With r2SCAN+rVV10, we obtain for Cs3CrS4 (space group Cm) a shortest Cr–S bond length of 2.12 Å and a shortest Cs–S bond length of 3.31 Å.
With r²SCAN, we obtain for orthorhombic La2MgFe2 (space group Cmmm) a magnetization of 0.38 T and a spin polarisation P(EF) of -12 %.
With r2SCAN with spin–orbit coupling, we obtain for tetragonal Mn6Zn2CN (space group P4/mmm) a magnetocrystalline anisotropy coefficient of -1.06 MJ/m³, a magneto-crystalline anisotropy energy E_MCA of -0.14 meV per magnetic atom and a spin magnetisation of 0.54 T.
Calculations on monoclinic Na3CeAc2S6 (space group C2/m) with r2SCAN+rVV10 yield a magnetization of 0.037 T.
With r²SCAN, we obtain for tetragonal KAg2AsO4 (space group I-42m) a number of electrons in occupied 4p states per As atom of 1.2, a mean energy of the filled arsenic 4p states measured from the valence band edge of -6.01 eV, a number of electrons in occupied 2p states per O atom of 5.0 and a mean energy of the filled oxygen 2p states measured from the valence band edge of -3.88 eV.
With r²SCAN, we obtain for monoclinic La4FeZn (space group C2/c) a number of electrons in occupied 3d states per Zn atom of 9.9 and a Zn 3d-band center vs. EF (occupied states) of -7.12 eV.
With r2SCAN shifted to the HSE06 gap, we obtain for rhombohedral Al2CO (space group R-3m) a long-wavelength index of refraction of 2.30, a clamped-ion dielectric permittivity ε(∞) of 5.28, a refractive index at a wavelength of 589 nm of 2.37, a Δn(λ → ∞) of 0.014, a birefringence at 589 nm of 0.023 and an energy at which direct absorption first reaches 1 per micrometre of 3.99 eV. Measurements on Al2CO (hexagonal, P63mc) find a refractive index of 2.16 (at 589 nm, along c).
With r2SCAN+U+rVV10, we obtain for cubic Cs2SrVI6 (space group Fm-3m) a mean atomic volume of 44 A^3/atom.
Calculations on monoclinic AgIn(SO4)2 (space group C2/m) with r2SCAN shifted to the HSE06 gap yield a long-wavelength index of refraction of 1.66, a clamped-ion dielectric permittivity ε(∞) of 2.76, a refractive index at a wavelength of 589 nm of 1.68, a Δn(λ → ∞) of 0.034, a birefringence at 589 nm of 0.037 and a V-number of 61.
With r²SCAN, we obtain for tetragonal Mg8AgIn2 (space group P4/mmm) a compression modulus of 45 GPa.
Calculations on orthorhombic Ti5Ru6Al (space group Immm) with r²SCAN yield a number of electrons in occupied 3d states per Ti atom of 2.7, a Ti 3d-band center vs. EF (occupied states) of -2.44 eV, a number of electrons in occupied 4d states per Ru atom of 7.4, a Ru 4d-band center vs. EF (occupied states) of -2.60 eV, a number of electrons in occupied 3p states per Al atom of 2.3 and an Al 3p-band center vs. EF (occupied states) of -3.37 eV.
With r²SCAN, we obtain for tetragonal ordered TaW0.8Mo0.2 (space group P4/mmm) a L* of 75, a CIELAB a* of 4, a CIELAB b* of 0.00 and a CIE 1976 a,b chroma of 4.
Calculations on Sr2TiRh4As3 (space group P-4m2) with r²SCAN yield an average Bader volume per Sr atom of 17.1 Å^3, an average Bader volume per Ti atom of 11.6 Å^3, an average Bader volume per Rh atom of 20.3 Å^3 and an average Bader volume per As atom of 19.6 Å^3.
Calculations on orthorhombic Y3Ni6Zn5 (space group Immm) with r²SCAN yield a Re(ε) at 633 nm of -5.5 and an imaginary part of the dielectric function at 633 nm of 18.
With r2SCAN+U, we obtain for maxwellite (NaFe(AsO4)F) an E_form of -2.0 eV per atom.
With r²SCAN, we obtain for hexagonal Ca6PdSi2 (space group P-62m) an E_form of -0.4 eV per atom.